Calculated properties

According to HSE06, Sr4TeSI2 (P2/m) has a density of states N(E) averaged over approximately E_F ± 0.2 eV of 0.434 states/eV per atom.

According to r²SCAN, CuAgBa2As2 (P-6m2) (remark: without LO-TO splitting) has an ω_max(Γ) of 184 1/cm.

Measurements on LiInTe2 (tetragonal, I-42d) find a band gap of 1.5 eV (direct). According to HSE06, LiInTe2 (P3m1) has a calculated minimum direct band gap of 1.550 eV.

Experiment gives Sc2S3 (Fddd) a band gap of 2.8 eV. At the evGW0@r²SCAN level, scandium sesquisulfide (Sc2S3) (Pbcn) shows a calculated band-gap energy of 2.9 eV.

According to HSE06, FeInB2O6 (R-3) (+1% uniaxial strain parallel to [11-20]) (remark: not the ground state) has a mean atomic volume of 10 Å^3/atom.

According to GGA-PBEsol, ZnCuIrSr (R3m) (-1.5% uniaxial strain parallel to [1-100]) (remark: without LO-TO splitting) has an ω_max(Γ) of 257 1/cm.

According to r²SCAN, CdK2GeS4 (I-4) has a formation energy per atom of -1.0 eV atom⁻¹.

According to r²SCAN, Nb6AlBi (Pm-3) (remark: without LO-TO splitting) has an ω_max(Γ) of 268 1/cm.

At the GGA-PBEsol level, RuFe2Nb9 (C2/m) (+2% biaxial strain parallel to (001)) shows a wavenumber of the lowest-lying optical phonon at the Brillouin zone centre (negative if imaginary) of 103.0 1/cm.

According to GGA-PBEsol, MnMgC2O6 (R-3) (-0.5% biaxial strain parallel to (10-10)) has a wavenumber of the lowest-lying optical phonon at the Brillouin zone centre (negative if imaginary) of 170.9 1/cm.

According to r²SCAN, ordered Sn0.25Ge0.75C2 (P3m1) has a wavenumber of the lowest-lying optical phonon at the Brillouin zone centre (negative if imaginary) of 72.97 1/cm.

According to r²SCAN, NbHfBN (R3m) (keeping the HfNbCN lattice) has a resistivity–mean free path product in the basal plane of 9.886 10⁻¹⁶ Ω m² and a ρ_0 × λ (∥ c) of 10.73 10⁻¹⁶ Ω m².